Simulation summary

formula, space group, system, method, remark, result, experiment
tetragonal Bi2Mn2O3Se2, I4/mmm, -, DFT (PBE), not the ground state, lattice parameter a 4.026 Å; lattice parameter c 19.38 Å; theoretical density 7.759 g/cm3; mean nearest-neighbour distance 2.333 Å; min. Bi–1NN distance 2.364 Å; longest Bi–X distance (X = first-shell neighbor) 2.364 Å, -
h-BN, P63/mmc, at 1.5 GPa, r²SCAN+rVV10, -, lattice parameter a 2.498 Å; lattice parameter c 6.334 Å; theoretical density 2.408 g/cm3; mean nearest-neighbour distance 1.442 Å, "BN (hexagonal (h-BN), P63/mmc) at ambient pressure: a = 2.504, c = 6.666 Å; BN (hexagonal, P63/mmc) at ambient pressure: density = 2.25 g/cm³ (theoretical)"
Ge2SSe, -, 2D sheet, DFT (PBEsol), -, lattice parameter a 3.848 Å; unit-cell parameter b 4.039 Å; mean nearest-neighbour distance 2.443 Å; thickness between the outermost atoms 2.493 Å; min. Ge–1NN distance 2.371 Å; longest Ge–X distance (X = first-shell neighbor) 2.640 Å, -
ScInN2, P4/mmm, -, r2SCAN meta-GGA, -, lattice parameter a 3.238 Å; lattice parameter c 4.623 Å; theoretical density 6.432 g/cm3; mean nearest-neighbour distance 2.290 Å; min. Sc–1NN distance 2.290 Å; longest Sc–X distance (X = first-shell neighbor) 2.312 Å, -
rhombohedral Bi2Te2S, R-3m, -, PBE+D3(BJ), -, lattice parameter a 4.247 Å; lattice parameter c 29.39 Å; theoretical density 7.651 g/cm3; mean nearest-neighbour distance 3.010 Å; min. Te–1NN distance 3.039 Å; longest Te–X distance (X = first-shell neighbor) 3.039 Å, "a = 4.238, c = 29.589 Å (tetradymite), density = 7.3 g/cm³ (tetradymite, natural mineral)"
monoclinic CdFeNbO5, C2/c, -, PBE+U, -, lattice parameter a 6.589 Å; unit-cell parameter b 9.577 Å; lattice parameter c 7.590 Å; cell angle beta (conventional cell) 113.9 °, -
trigonal InAl5N6, P3m1, 20 GPa, DFT (PBEsol), -, lattice parameter a 3.082 Å; lattice parameter c 15.00 Å; theoretical density 4.493 g/cm3; mean nearest-neighbour distance 1.855 Å; min. N–1NN distance 1.823 Å; longest N–X distance (X = first-shell neighbor) 2.014 Å, -
monoclinic HfTiO4, C2/m, -, DFT (PBEsol), -, lattice parameter a 10.80 Å; unit-cell parameter b 3.918 Å; lattice parameter c 7.693 Å; theoretical density 6.327 g/cm3; mean nearest-neighbour distance 1.945 Å; cell angle beta (conventional cell) 110.6 °, HfTiO4 (Pbcn): density = 7.21 g/cm³
monoclinic Ta2NbVO10, Pm, +1.5% strain applied along the [001] axis, DFT (PBE), -, lattice parameter a 3.943 Å; unit-cell parameter b 3.777 Å; lattice parameter c 12.98 Å; theoretical density 5.717 g/cm3; mean nearest-neighbour distance 1.848 Å; min. Ta–1NN distance 1.868 Å, -
orthorhombic LiNiMnO4, Imma, -, PBE+U, -, lattice parameter a 5.720 Å; unit-cell parameter b 5.742 Å; lattice parameter c 8.498 Å, -
rhombohedral In2Al3P2As3, R3m, -, DFT (PBE), -, lattice parameter a 4.112 Å; lattice parameter c 50.49 Å; theoretical density 4.024 g/cm3; mean nearest-neighbour distance 2.475 Å, -
Cs4GaVAs4, I222, -3.6% biaxial strain in the (010) plane, DFT (PBEsol), -, lattice parameter a 5.994 Å; unit-cell parameter b 8.101 Å; lattice parameter c 13.90 Å; theoretical density 4.685 g/cm3; mean nearest-neighbour distance 2.783 Å; min. As–1NN distance 2.367 Å, -
monoclinic GeSiO4, P2_1, 8 GPa, r2SCAN meta-GGA, -, lattice parameter a 4.437 Å; unit-cell parameter b 7.839 Å; lattice parameter c 4.831 Å; theoretical density 3.644 g/cm3; mean nearest-neighbour distance 1.622 Å; min. Si–1NN distance 1.590 Å, -
ZnGeN2, P21/c, -, DFT (PBEsol), -, lattice parameter a 5.483 Å; unit-cell parameter b 6.382 Å; lattice parameter c 5.485 Å; theoretical density 5.747 g/cm3; mean nearest-neighbour distance 1.898 Å; cell angle beta (conventional cell) 91.07 °, -
In5Ga2PAs6, R3m, -, DFT (PBEsol), -, lattice parameter a 4.200 Å; lattice parameter c 72.15 Å; theoretical density 5.396 g/cm3; mean nearest-neighbour distance 2.545 Å, -
CaMgTe2, P3m1, +3.6% biaxial strain in the (0001) plane, DFT (PBEsol), -, lattice parameter a 4.910 Å; lattice parameter c 7.391 Å; theoretical density 3.440 g/cm3; mean nearest-neighbour distance 2.860 Å; min. Mg–1NN distance 2.779 Å; longest Mg–X distance (X = first-shell neighbor) 2.908 Å, -
orthorhombic TaNbO4, Pmmm, -, r2SCAN meta-GGA, -, lattice parameter a 2.883 Å; unit-cell parameter b 7.003 Å; lattice parameter c 7.005 Å; theoretical density 7.933 g/cm3; mean nearest-neighbour distance 2.006 Å; min. Ta–1NN distance 1.978 Å, -
infinite-layer CaCuO2, -, -, DFT (PBE), -, lattice parameter a 3.890 Å; lattice parameter c 3.205 Å; theoretical density 4.643 g/cm3; mean nearest-neighbour distance 2.089 Å, "a = 3.85, c = 3.16 Å (tetragonal)"
monoclinic SnWS2Se2, P2/m, 1 GPa, rev-vdW-DF2, -, lattice parameter a 5.603 Å; unit-cell parameter b 3.467 Å; lattice parameter c 6.770 Å; theoretical density 6.637 g/cm3; mean nearest-neighbour distance 2.504 Å; min. S–1NN distance 2.442 Å, -
anatase-type ZrO2, I41/amd, -1.5% biaxial strain in the (001) plane, DFT (PBEsol), -, lattice parameter a 3.941 Å; lattice parameter c 10.88 Å; theoretical density 4.844 g/cm3; mean nearest-neighbour distance 2.048 Å; min. O–1NN distance 2.048 Å; longest O–X distance (X = first-shell neighbor) 2.162 Å, "unstrained ZrO2 (phase not stated): density = 6.1 g/cm³ (ceramic, hot isostatically pressed)"
W4Ag, Fmmm, +2.4% biaxial strain in the (001) plane, DFT (PBE), -, lattice parameter a 3.256 Å; unit-cell parameter b 4.581 Å; lattice parameter c 22.66 Å; theoretical density 16.57 g/cm3; mean nearest-neighbour distance 2.735 Å; min. Ag–1NN distance 2.810 Å, -
rhombohedral Ga3AlP4, R3m, (0001) in-plane biaxial strain of -1.2%, DFT (PBE), -, lattice parameter a 3.846 Å; lattice parameter c 76.66 Å; theoretical density 3.652 g/cm3; mean nearest-neighbour distance 2.365 Å; min. Ga–1NN distance 2.364 Å; longest Ga–X distance (X = first-shell neighbor) 2.386 Å, -
rhombohedral PbMg3S4, R3m, 3 GPa, DFT (PBEsol), -, lattice parameter a 3.964 Å; lattice parameter c 41.79 Å; theoretical density 3.577 g/cm3; mean nearest-neighbour distance 2.448 Å; min. Mg–1NN distance 2.400 Å; longest Mg–X distance (X = first-shell neighbor) 2.436 Å, -
orthorhombic Na3Li2NiO4, Pmn2_1, -, PBE+U, -, lattice parameter a 7.737 Å; unit-cell parameter b 6.067 Å; lattice parameter c 5.229 Å, -
MnFeNi2, Pmmm, -1% biaxial strain in the (001) plane, DFT (PBEsol), -, lattice parameter a 2.458 Å; unit-cell parameter b 3.507 Å; lattice parameter c 4.991 Å; theoretical density 8.806 g/cm3; mean nearest-neighbour distance 2.458 Å; min. Mn–1NN distance 2.458 Å, -
monoclinic Al3GaO6, Cm, (010) in-plane biaxial strain of -1.5%, DFT (PBEsol), -, lattice parameter a 11.78 Å; unit-cell parameter b 2.983 Å; lattice parameter c 5.593 Å; theoretical density 4.294 g/cm3; mean nearest-neighbour distance 1.787 Å; min. Ga–1NN distance 1.922 Å, -
tetragonal NaPdFeF6, P4_2nm, -, PBE+U, -, lattice parameter a 4.990 Å; lattice parameter c 9.883 Å, -
NiAg3In8, C2, +0.5% uniaxial strain along [001], DFT (PBEsol), -, lattice parameter a 8.712 Å; unit-cell parameter b 6.731 Å; lattice parameter c 8.714 Å; theoretical density 8.656 g/cm3; mean nearest-neighbour distance 2.783 Å; min. In–1NN distance 2.736 Å, -
tetragonal BaSrTiO4, I4mm, -, DFT (PBEsol), -, lattice parameter a 3.939 Å; lattice parameter c 12.95 Å; theoretical density 5.569 g/cm3; mean nearest-neighbour distance 2.155 Å, -
Ti2NbTa2C5, R3m, -, r2SCAN meta-GGA, -, lattice parameter a 3.129 Å; lattice parameter c 38.23 Å; theoretical density 9.381 g/cm3; mean nearest-neighbour distance 2.203 Å; min. Ta–1NN distance 2.208 Å; longest Ta–X distance (X = first-shell neighbor) 2.231 Å, -
orthorhombic Zn7S6Se, Imm2, (001) in-plane biaxial strain of -0.5%, r2SCAN meta-GGA, -, lattice parameter a 3.817 Å; unit-cell parameter b 26.75 Å; lattice parameter c 5.455 Å; theoretical density 4.347 g/cm3; mean nearest-neighbour distance 2.336 Å; min. Zn–1NN distance 2.325 Å, -
monoclinic VPt2Se6, C2/m, (001) in-plane biaxial strain of -3%, PBE+D3(BJ), -, lattice parameter a 18.49 Å; unit-cell parameter b 3.548 Å; lattice parameter c 5.361 Å; theoretical density 8.640 g/cm3; mean nearest-neighbour distance 2.499 Å; min. Pt–1NN distance 2.497 Å, -